Computed values

At the DFT-r2SCAN level, the trigonal iron aluminum silicide Fe₃Al₂Si (112̄0) surface (space group P3̄m1) shows a vacuum work function of 4.5 eV.
At the DFT-r2SCAN level, tetragonal Al₂GeSe (space group I4̄2d) shows a density of 3.60 g/cm^3, an energy relative to the most stable decomposition products of 13 meV/atom and an energy of cohesion of 3.83 eV atom⁻¹.
According to r²SCAN+rVV10, monoclinic molybdenum cadmium arsenide MoCd₁₁As₂₄ (space group P2) has a shear modulus μ of 17 GPa and an E-modulus of 45 GPa.
According to DFT-r2SCAN, the orthorhombic scandium titanium nitride Sc₃TiN₄ (201) surface (space group Cmmm) has a vacuum work function of 2.5 eV.
According to DFT-HSE06, triclinic Cd₈Hg₇OsSe₈Te₈ (space group P1) has a calculated band gap of 0.1 eV.
According to DFT-r2SCAN, the point defect Siᵢ in trigonal intermetallic Mn₂Fe₇ (space group P3̄m1) has a volume occupied by a single inserted Si atom of 14.0 Å3 and a change in the cell's net magnetic moment due to a single silicon interstitial of -0.59 Bohr magnetons.
At the DFT-r2SCAN level, SrPbGeO4 (space group P212121) shows a shear modulus μ of 38 GPa and an E-modulus of 95 GPa.
At the DFT-r2SCAN level, the cubic intermetallic Sc₄Bi₃ (411) surface (space group I4̄3d) shows a surface energy γ of 0.9 J/m².
At the r²SCAN+rVV10 level, tetragonal gallium bismuth arsenide Ga₂BiAs (space group P4̄m2) shows a degree of elongation of the equilibrium particle shape of 1, a particle flatness (Wulff model) of 1.03, a Wulff area fraction of the main facet family of 53 %, an average surface energy γ_avg of the Wulff particle of 0.59 J/m², an E_f of a 5 nm nanoparticle of -0.026 eV atom⁻¹ and an equilibrium morphology sphericity of 0.94.
At the r²SCAN+U level, orthorhombic cesium tungsten fluoride Cs₂WF₇ (space group Pnma) (remark: the magnetic order is undecided) shows a net spin moment of 0.1 μ_B/atom.
At the r²SCAN+rVV10 level, triclinic C₃FeO₃S (space group P1̄) shows a net spin moment of 0.0 μ_B/atom.
According to DFT-r2SCAN, interstitial S in ZrMoN (space group P4/nmm) has a change in the cell's net magnetic moment due to a single sulfur interstitial of 0.00 Bohr magnetons.